WC gives ordered Sc0.25In0.75N [Pm-3m] (remark: doubtful: it includes the strain energy of another functional's geometry) a formation energy referenced to the Fm-3m phases of InN and ScN of 57.77 meV per atom.